Computed values

formula & case & functional & remark & C_Q (e²qQ/h) of ¹¹⁵In [MHz] \\
\hline
amorphous indium gallium zinc oxide with an atomic ratio of In:Ga:Zn = 5:1:6 & In atom (bonded to 5 O at 2.05 to 2.39 Å), sample 6, generated by quenching, no defect introduced & HSE06 on r2SCAN geometries & such values missed their lab check, which had only other elements; a learned potential made the glass & -127 \\
amorphous indium gallium zinc oxide with an atomic ratio of In:Ga:Zn = 2:3:1 & In atom (bonded to 6 O; to 5 O without the defect; 3.56 Å from the defect) at an O vacancy with one H 3.4 Å away (charge -1; as H on metal; the missing O was bonded to 2 In, 1 Ga and 1 Zn; the metals nearest to the vacant site are In at 1.5 Å, In at 1.8 Å, In at 2.6 Å, In at 2.8 Å and Ga at 3.4 Å) & HSE06 on r2SCAN geometries & such values missed their lab check, which had only other elements; a learned potential made the glass; metals trap two of the electrons, and in HSE06 such forms are almost never as stable as charge +1 & 179 \\
amorphous indium-zinc oxide (1:1 In:Zn) & In atom (bonded to 5 O; to 6 O without the defect; 2.80 Å from the defect) at interstitial H (charge -1; as a hydroxyl; nearest metals Zn at 2.5 Å, Zn at 2.7 Å, In at 2.8 Å, In at 2.8 Å and In at 3.0 Å) & HSE06 on r2SCAN geometries & such values missed their lab check, which had only other elements; a learned potential made the glass; it may ionize in a larger cell; metals trap two of the electrons, and in HSE06 such forms are almost never as stable as charge +1 & 223 \\
amorphous indium gallium zinc oxide with an atomic ratio of In:Ga:Zn = 1:4:1 & In atom (bonded to 6 O; 3.41 Å from the defect) at an O vacancy holding one H (charge +1; as H on metal; the missing O was bonded to 1 In and 2 Ga; nearest metals Ga at 2.0 Å, In at 2.1 Å, Ga at 2.2 Å, Ga at 3.1 Å and In at 3.6 Å) & LAK on r2SCAN geometries & such values missed their lab check, which had only other elements; a learned potential made the glass & -113 \\